[DFT (r2SCAN)] triclinic Ga27As25N2 [P1], neutral point defect V_Ga, μ_Ga at the Ga-rich limit: E_f = 3.4 eV